Compound  Space group  Case  Theory  Remark  Energy of formation [eV]
PtNi6Ge  P-6m2  neutral H interstitial, 24-atom cell, from the pure elements  DFT (PBEsol)  -  -0.30
In7CuLa2  P4mm  neutral In vacancy (site 2 of 5), vs. pure elements, 30 atoms/cell  r²SCAN+D3(BJ)  -  -0.21
HfPTe  C2/m  neutral Te vacancy, vs. pure elements, 30 atoms/cell  HSE06 hybrid DFT  doubtful: it includes the strain energy of another functional's geometry  2.49
Y2Ir3Zn  R-3m  neutral Ir vacancy, 24-atom cell, from the pure elements  r2SCAN meta-GGA  -  2.25
Ti6Ta2Mo  P-3  neutral Ta vacancy, 27-atom cell, from the pure elements  PET-OMat-S (machine-learned potential)  -  1.45
Sn3Ge5SeTe7  P1  neutral Te self-interstitial, vs. pure elements, 32 atoms/cell  HSE06 hybrid DFT  doubtful: it includes the strain energy of another functional's geometry  3.13
SrCa2In2Ge  Cmcm  neutral In vacancy, 36-atom cell, from the pure elements  HSE06 hybrid DFT  doubtful: it includes the strain energy of another functional's geometry  1.41
La8As5S3  R-3m  neutral La self-interstitial, vs. pure elements, 32 atoms/cell  DFT (PBEsol)  doubtful  3.60